Calculated properties

Within r2SCAN, a silicon dangling bond back-bonded to three carbon atoms near the interface of Al2O3 with the (0001) face of 4H-SiC (0.9 Å into the 4H-SiC from interface 1, the Si face, (0001), of 4H-SiC against Al2O3, total charge +1, reaction: among the atoms of Si-H + H in a bond of the channel, a step that breaks C-H, Si-H and Al-O and forms O-H) (remark: one path at one site in one model; a more direct path may be much lower; not checked against measurements) is found to have an energy of the transition state relative to the neutral dangling bond alone, H2 in the gas and a hole at the valence edge of 4H-SiC of -0.03 eV.

a near-interface Si dangling bond with two C and one N back-bonds at nitrided SiO2 on 4H-SiC(11-20) (0.6 Å into the 4H-SiC from interface 2, total charge +1, reaction: Si-H + H on an anion → bare Si + H2) was studied in HISS (remark: one path at one site in one model; the same calculation in HSE06 missed its lab check), where its energy of the transition state relative to the neutral dangling bond alone, H2 in the gas and a hole at the valence edge of 4H-SiC equals -1.42 eV and its energy of the final state relative to the neutral dangling bond alone, H2 in the gas and a hole at the valence edge of 4H-SiC equals -1.88 eV.